Formula & Space group & Case & Method & r_min(Ce–N), charge state q = +1 [Å] & Cerium displacement from the lattice site in the +1 charge state [Å] & r_min(Ce–N), charge state q = 0 [Å] & Cerium displacement from the lattice site in the 0 charge state [Å] \\
\hline
GaAl7N8 & Cm, No. 8 & Ce at the Ga position (Ce_Ga), ordered phase of the alloy & DFT-HSE06 & 2.14 & 0.06 & 2.23 & 0.02 \\
zincblende BN & - & Ce at the B position (Ce_B) & DD-RSH-CAM & 1.97 & 0.02 & 2.01 & 0.02 \\